Calculated properties

1. Al3InP4 (No. 215), Li at the Al position (Li_Al), chemically ordered alloy: hybrid DFT (HSE06) distance from the Li atom to its nearest neighbour, P (charge -1) 2.38 Å, displacement of the Li atom from the lattice site (charge -1) 0.08 Å, distance from the Li atom to its nearest neighbour, P (charge -2) 2.42 Å, displacement of the Li atom from the lattice site (charge -2) 0.01 Å